Compound  Space group  Theory  Remark  E_form [eV per atom]
rhombohedral Zr3C (zirconium carbide)  R-3c, no. 167  HSE  doubtful: it includes the strain energy of another functional's geometry  -0.48